{"compound": "Co5GeMn6", "space_group": "Cmmm, No. 65", "method": "r2SCAN", "NN Mn–Co separation [angstrom]": 2.45, "NN Mn–Ge separation [angstrom]": 2.55}
{"compound": "Ca2CuLi7N4", "space_group": "Imm2, No. 44", "method": "r2SCAN", "E(VB) − E(VB−1) [eV]": 0.06}
{"compound": "CaP2SrZn", "space_group": "Cmc21, No. 36", "method": "r2SCAN", "n-type DOS effective mass [mₑ]": 0.49, "conduction-band effective DOS at 300 K [cm⁻³]": 8.7e+18, "energy separation between the two lowest conduction bands [eV]": 1.13, "effective mass of a hole (m*h) [mₑ]": 0.58, "hole density-of-states effective mass [mₑ]": 0.64, "effective density of states for holes at T = 300 K [cm⁻³]": 1.3e+19}
{"compound": "RhSe6Ti3", "space_group": "R-3, No. 148", "method": "r2SCAN", "density of states at the Fermi level [per eV per atom]": 0.58}
{"compound": "Cl4LiTl", "space_group": "P-42c, No. 112", "method": "r2SCAN+rVV10", "ab-plane hole mass [mₑ]": 2.6, "hole effective mass along c [mₑ]": 4.5}
{"compound": "Au2Ca3Ga", "space_group": "P4/mmm, No. 123", "method": "r2SCAN", "volume [Å3/atom]": 23.8}
{"compound": "BMgSc", "space_group": "P-3m1, No. 164", "method": "r2SCAN", "remark": "metallic, and in good metals electrons carry most of the heat", "bulk-to-shear modulus ratio": 1.34, "longitudinal elastic wave velocity (vl) [km s⁻¹]": 7.59, "transverse speed of sound [km s⁻¹]": 4.64, "average elastic wave velocity vm [km s⁻¹]": 5.12, "T_Debye [K]": 597, "minimum lattice thermal conductivity [W m⁻¹ K⁻¹]": 1.4}
{"compound": "Sr2GeO4", "space_group": "P21/c", "method": "r2SCAN shifted to the HSE06 gap", "photon energy at which the direct absorption coefficient reaches 1 μm⁻¹ [eV]": 5.80, "theoretical optical absorption onset relative to Eg [eV]": 0.28, "photon energy at which the direct absorption coefficient reaches 10 μm⁻¹ [eV]": 6.54, "linear absorption coefficient (direct transitions, 589 nm) [per μm]": 0.00, "ideal solar cell efficiency for a 0.5 μm thick absorber with direct absorption only [%]": 0.0}
{"compound": "PdSTe", "space_group": "C2/m, No. 12", "method": "r2SCAN", "N(EF) with SOC [per eV per atom]": 0.32}
{"compound": "AsBa2Bi2In2", "space_group": "C2/m, No. 12", "method": "r2SCAN+rVV10", "bismuth 6s band centre (filled states only, Fermi level at zero) [eV]": -10.69, "occupation n_6p per Bi atom": 3.7, "bismuth 6p band centre (filled states only, Fermi level at zero) [eV]": -2.12, "occupation n_4s per As atom": 1.6, "arsenic 4s band centre (filled states only, Fermi level at zero) [eV]": -10.37, "occupation n_4p per As atom": 4.4}
{"compound": "Cu4HfSi2", "space_group": "P42/mnm, No. 136", "method": "r2SCAN", "mean imaginary part of the interband dielectric function from 800 to 2500 nm": 38}
{"compound": "Ir2Y3", "space_group": "R-3, No. 148", "method": "r2SCAN", "Fermi-level DOS projected onto Y 4d orbitals (per eV per Y atom)": 0.54, "Fermi-level DOS projected onto Ir 5d orbitals (per eV per Ir atom)": 0.23}